## zinc-blende Ge$_{0.5}$Si$_{0.5}$, P$_\text{i}$, ordered model, q = -1, n$_{def}$ = 1×10²⁰ cm⁻³, T = 300 K, BTE-RTA without phonon-carrier scattering
r2SCAN + T-matrix and Boltzmann transport results
remark: this method missed its lab check on dopants that give free carriers; the real, disordered material conducts heat much less well
cut-off frequency below which phonon modes account for 50% of the lattice heat conduction: 2.3 THz
phonon mean free path (MFP) at which cumulative κ reaches 50% of the total: 89 nm

## the reaction Ti(N(CH3)2)2Cl2* → Ti(N(CH3)2)2Cl* + Cl* on Al-terminated Al3Ti(110) precovered with 5.0 C2H5 per nm², 1.4 nm² cell
harmonic transition-state theory on rev-vdW-DF2 results
remark: this method missed its lab check on clean surfaces' barriers; only an estimate, as no saddle converged; may be too fast, as any rise to the separated fragments isn't counted
log10(k$_{f}$/s⁻¹) at 200 °C: 1.0
log10(k$_{f}$/s⁻¹) at 300 °C: 2.8
log10(k$_{f}$/s⁻¹) at 400 °C: 4.0
log10 of the unblocked reaction probability per gas-surface encounter at 300 °C (no blocking by the layer): -11.1

## CuAl$_{2}$ intermetallic (I4/mcm, no. 140), pair of substitutional tungsten (replacing aluminum) and interstitial oxygen atoms, modelled in a 96-site supercell of the θ phase
r2SCAN meta-GGA results
remark: not checked against measurements; the interaction reaches far, so further shells and periodic images may matter; only an order of magnitude, with no vibrational entropy
log₁₀ K$_{pair}$ at 100 °C (dilute-limit equilibrium ratio of pair concentration to the product of isolated-solute concentrations, all per host atom): 3.6
log₁₀ K$_{pair}$ at 400 °C (dilute-limit equilibrium ratio of pair concentration to the product of isolated-solute concentrations, all per host atom): 2.4

## m-WO$_{3}$(001), initially bare, θ(HBr) = 2.8 nm⁻², 1.08 nm² supercell
r2SCAN+rVV10 results
back-bond scission count per cell: 0

## amorphous As2Se3, reaction As-Se + NH3 → As-NH2 + H-Se of one molecule with one As-Se bond, at one 2.46 Å bond picked for a low transition state, with the attacked As bonded to 3 Se, and the leaving Se to 2 As at an angle of 91° to the bond
r2SCAN on r2SCAN+rVV10 geometries results
remark: not checked against measurements; a learned potential made the glass
ΔE(free molecule + empty glass → pre-reaction complex): -0.05 eV

## clean (0001) surface of β-Si$_{3}$N$_{4}$, C atom (bonded to 3 H and Si, and to Si of the surface) of intact adsorbed SiMe4, surface concentration Γ = 0.67 nm⁻²
HSE06 ΔSCF on r2SCAN+rVV10 geometries results
remark: not checked against measurements; the surface is metastable, as it has a lower form; at best metastable, as a reacted form is lower
core-level C 1s binding-energy shift (relative to C bonded to 3 H and Si in gaseous SiMe4): 0.61 eV

## GaMe3 adsorbed on AlN(0001), with three F for every four top Al atoms, coverage 1.00 per nm², intact
r2SCAN+rVV10 results
remark: the slab has an unscreened polarization field; at best metastable, as a reacted form is lower in r2SCAN+rVV10; a bond of the surface opens
E$_{def}$(surface): 1.74 eV
E$_{def}$(adsorbate): 2.02 eV
interaction energy between the deformed adsorbate and the deformed surface: -6.19 eV
nonlocal dispersion contribution to the adsorption energy: -0.43 eV

## aminated monoclinic HfO2(001), with 3.8 bridging NH2 and 3.8 bridging OH per nm², then modified (added HCl: 1.9 per nm²), recoil ejection of Cl from the surface, Cl atom 0.96 Å below the topmost atom, with 2 Cl-Hf bonds to the surface, 6.975 eV recoil along the outward surface normal, 1.06 nm² cell, 0 K, single trajectory
r2SCAN molecular dynamics results
increase in potential energy at t = 8.68 fs: 0.41 eV
increase in potential energy at t = 17.68 fs: 0.96 eV
increase in potential energy at t = 26.68 fs: 1.39 eV
increase in potential energy at t = 35.68 fs: 1.71 eV
increase in potential energy at t = 46.18 fs: 2.03 eV
increase in potential energy at t = 55.18 fs: 2.32 eV

## polar orthorhombic (Pca21) ZrO$_{2}$ with La on 6.25% of the cation sites and compensating vacancies on 1.56% of the O sites, Zr$_{30}$La$_{2}$O$_{63}$ SQS (one configuration), (111) film strained biaxially by -3%, collective polarization reversal with role reversal of polar and spacer layers
r2SCAN+rVV10 results
remark: not checked against measurements
ferroelectric switching energy barrier: 40.9 meV per formula unit
relative energy of the reversed state (initial state = 0, dopants not redistributed): 36.2 meV per formula unit
half the switched polarization along c: 50.8 μC cm⁻²
projection of the spontaneous electric polarisation onto the film normal: 30.7 μC cm⁻²

## rutile TiO$_{2}$ codoped with 1 Dy_Ti and 1 F_O per 16 f.u., most stable of the configurations tested, unstressed, monoclinic Cm, axes as in ideal rutile with a ≤ b
GGA-PBEsol results
remark: the same calculation in r2SCAN+rVV10 missed its lab check; the rutile cell can't hold a distortion that may lower it; the cell is polar, so this may be a frozen ferroelectric's response; undoped rutile TiO2 comes out much too soft
soft-mode frequency ω$_{s}$ in the a direction: 61 cm⁻¹
soft-mode frequency along the b axis: 61 cm⁻¹
soft-mode wavenumber along c: 54 cm⁻¹
relative contribution of the soft mode to the lattice dielectric constant along a: 0.53
Δε$_{soft}$/ε$_{ion}$ along b: 0.56
fractional soft-mode contribution to ε$_{ion}$ along c: 0.54

## solution-phase Si–Cl scission by HF (halogen-etched silicon model cluster Si(SiH$_{3}$)$_{3}$–Cl, water as solvent), extra explicit waters: 2, etchant: 1 M, mechanism: associative
DLPNO-CCSD(T)/CBS//B3LYP-D4 plus ωB97M-V/SMD solvation results
remark: this method missed its lab check
Gibbs free energy of association of the separated reactants into the reactant complex at 25 °C: 35.9 kJ/mol
activation free energy ΔG‡ from the isolated reactants to TS1 at 25 °C (H transfer with formation of the Si-F bond): 48.6 kJ/mol
ΔG of the adduct intermediate with respect to the separate reactants at 25 °C: 41.9 kJ/mol
free-energy change from the separated reactants to the second transition state (Si–Cl bond scission accompanied by hydrogen transfer) at 25 °C: 76.0 kJ/mol
G(product complex) − G(separated reactants) at 25 °C: 22.1 kJ/mol

## 4 Re atoms clustered on an α-cristobalite SiO$_{2}$(101) surface having 4.9 single surface hydroxyls (one OH per Si) per nm², energetically preferred 3D or upright adsorption geometry
r2SCAN+rVV10 results
remark: may include a change of the surface itself
min. d(Re–Re), intracluster: 2.26 Å
closest contact with a surface H atom: 2.32 Å
total Bader charge of the cluster: 0.25 e
net spin magnetization of the cluster by Hirshfeld partitioning: 1.9 μB
metal–support adhesion energy of the whole cluster, with the free cluster held in its adsorbed shape (positive if bound): 2.36 eV

## amorphous 3:2:1 indium-gallium-zinc oxide, Ga atom (bonded to 4 O; 2.29 Å from the defect) at interstitial H (charge -1; as H on metal; nearest metals In at 1.8 Å, Ga at 1.9 Å, Ga at 2.3 Å, In at 2.6 Å and Ga at 3.7 Å)
r2SCAN meta-GGA results
remark: such values missed their lab check; a learned potential made the glass; usually not the lowest form at this charge; includes a lasting rearrangement of the glass
⁷¹Ga NMR quadrupolar coupling parameter C_Q: 18.6 MHz
electric-field-gradient (EFG) asymmetry η: 0.40

## interfacial Ag at coincident Cu(111)/W(110), 1.11 nm² of interface per solute atom, supercell with 10:8 surface cells, rotation angle 5.3°, in-plane strains in W of -0.3% and -2.3%
r2SCAN meta-GGA results
remark: not checked against measurements; an idealized interface, with no sites tried inside the W; the conductor would break within itself first
E$_{seg}$^FS (solute on the W fracture surface vs. substitutional in bulk Cu, negative if bound): -0.62 eV

## near-interface Ge dangling bond (three O neighbours) with an extra H, GeO$_{2}$ on Ge(110), 2.0 Å from interface 2 on the amorphous GeO$_{2}$ side
r2SCAN meta-GGA results
remark: one site in one model; a lower structure may be missing; not checked against measurements
E$_{b}$,H (positive if bound) w.r.t. interstitial H 5.6 Å into amorphous GeO$_{2}$ at E$_{F}$ = E$_{V}$(Ge): 1.32 eV
hydrogen binding energy relative to the interstitial 5.6 Å inside amorphous GeO$_{2}$, with the Fermi level at the middle of the Ge band gap (positive if bound): 1.45 eV

## atomic F on the Ru/Si-terminated CsCl-type RuSi(110) surface, 1.4 F/nm², most stable site
r2SCAN+rVV10 on rescaled rev-vdW-DF2 geometries results
remark: the same calculation in rev-vdW-DF2 missed its lab check on pure metals
adsorption energy of F referenced to gaseous HF minus ½ H$_{2}$, negative if exothermic: -0.99 eV